Computed values

Calculations on AlGeSi₄Ti₃ (I4₁/amd, #141) with r²SCAN yield a formation energy per atom of -0.54 eV atom⁻¹.
Calculations on B₂MoO₆ (Pmn2₁, #31) with r2SCAN+U+rVV10 yield a formation energy per atom of -2.25 eV atom⁻¹.
With r2SCAN+rVV10, we obtain for InVF3 (Pm-3m) a formation energy per atom of -2.56 eV atom⁻¹.
With r²SCAN, we obtain for the scandium titanium arsenide Sc₇TiAs₈ (Fm3̄m, #225) a formation energy per atom of -1.51 eV atom⁻¹.
Calculations on rutile-type zirconium dioxide with r2SCAN+rVV10 yield a formation energy per atom of -3.73 eV atom⁻¹. In experiments on ZrO2 (baddeleyite, P21/c), the formation enthalpy is -1101 kJ/mol (298.15 K).
With r²SCAN, we obtain for AuBGe₃₁Ni₂₆Pt₅ (Pm, #6) a formation energy per atom of -0.26 eV atom⁻¹.
With r²SCAN, we obtain for the cesium aluminum telluride CsAlTe₂ (C2/c, #15) a formation energy per atom of -1.02 eV atom⁻¹.
Calculations on Br₅HTi₃ (Cm, #8) with rev-vdW-DF2 yield a formation energy per atom of -0.95 eV atom⁻¹.
With r²SCAN, we obtain for Zr2Mo2C3 (C2/m) a formation energy per atom of -0.62 eV atom⁻¹.
Calculations on NaRhSi2O6 (C2/c) with r²SCAN yield a formation energy per atom of -2.35 eV atom⁻¹.
Calculations on Nb4O9 (P4/m) with r²SCAN yield a formation energy per atom of -2.71 eV atom⁻¹.
With HSE, we obtain for Cs₂CuLiO₂₈Ta₈Y₄ (P2, #3) a formation energy per atom of -2.98 eV atom⁻¹.
Calculations on Sr4La2Bi2Mg3NiTa2Sb2O24 (P-1) with r2SCANh yield a formation energy per atom of -2.72 eV atom⁻¹.
Calculations on the thallium cobalt telluride TlCoTe₂ (P3̄m1, #164) with r2SCAN+rVV10 yield a formation energy per atom of -0.17 eV atom⁻¹.
With r²SCAN, we obtain for the titanium aluminum carbide Ti₆AlC₄ (Cmcm, #63) a formation energy per atom of -0.84 eV atom⁻¹.
With r2SCAN+rVV10, we obtain for CsCu₄Ni₂₀Ta₄Te₄ (P4/mmm, #123) a formation energy per atom of -0.24 eV atom⁻¹.
Calculations on ClMn₁₅S₁₅Tl (R3m, #160) with HSE yield a formation energy per atom of -1.08 eV atom⁻¹.
With r2SCAN+U, we obtain for TiWO4 (P2/c) a formation energy per atom of -2.55 eV atom⁻¹.
With r²SCAN, we obtain for Ta3ReSb12O32 (P1) a formation energy per atom of -1.84 eV atom⁻¹.
With r²SCAN, we obtain for ThGe₂ (thorium digermanide) (Cmcm, #63) a formation energy per atom of -0.65 eV atom⁻¹.
Calculations on V₂O₅·3H₂O (P1, #1) with r²SCAN yield a formation energy per atom of -1.63 eV atom⁻¹.
Calculations on intermetallic TaNi₂Pt (Pmn2₁, #31) with r²SCAN yield a formation energy per atom of -0.54 eV atom⁻¹.
Calculations on B₂KO₂Sc₂ (R3̄m, #166) with r2SCAN+rVV10 yield a formation energy per atom of -2.07 eV atom⁻¹.
With r²SCAN, we obtain for HfPt2CdAs2 (I-42d) a formation energy per atom of -0.65 eV atom⁻¹.
Calculations on Cu16CdZn7Si7PoTe32 (Cm) with HSEsol yield a formation energy per atom of -0.26 eV atom⁻¹.
Calculations on HfGeSe4 (P21/c) with r2SCAN+rVV10 yield a formation energy per atom of -0.83 eV atom⁻¹.
Calculations on CaBe2N2 (I4/mcm) with r²SCAN yield a formation energy per atom of -1.25 eV atom⁻¹.
With r²SCAN, we obtain for CaYO2 (R-3m) a formation energy per atom of -3.09 eV atom⁻¹.
With r2SCAN+rVV10, we obtain for Mg5SeS4 (R-3m) a formation energy per atom of -1.62 eV atom⁻¹.
With r²SCAN, we obtain for intermetallic ZrRh₃Au₂ (P3̄m1, #164) a formation energy per atom of -0.47 eV atom⁻¹.
With r²SCAN, we obtain for intermetallic Ta₂W₉Sn (I4/mmm, #139) a formation energy per atom of -0.03 eV atom⁻¹.
With r²SCAN, we obtain for RhF₃ (rhodium trifluoride) (Pm3̄m, #221) (no spin) a formation energy per atom of -1.59 eV atom⁻¹. Experimentally, RhF3 (R-3c) has a formation enthalpy of -143.6 kcal/mol (298 K).